First-principles data

1. 4H-silicon carbide [#186], $\mathrm{Mg_{Si}}$–$\mathrm{P_{Si}}$, 4H polytype, charge +1, spin 1, on the quasi-cubic site of Si and the quasi-cubic site of Si, about C1 symmetry, nucleus: C with 3 Si at 1.85 to 1.87 Å and 1 Mg at 2.14 Å, 3.5 Å from the atom with the most spin: DD-PBE0 on HSE06 geometries A$_{iso}$(¹³C) 15.7 MHz, b(¹³C) (where A∥ = a + 2b) 20.8 MHz, site spin magnetisation (Voronoi-cell integration) 0.441 electrons
2. cubic diamond (carbon), $\mathrm{B_{C}}$–$\mathrm{B_{C}}$, charge -1, spin 1/2, about D3d symmetry, nucleus: C with 4 C at 1.53 to 1.54 Å, 3.81 Å from the atom with the most spin, mean of 6 alike: r2SCAN on HSE06 geometries (remark: in a test radical the isotropic part was over 25% off the all-electron value) A$_{iso}$(¹³C) 4.55 MHz, b(¹³C) (where A∥ = a + 2b) 1.05 MHz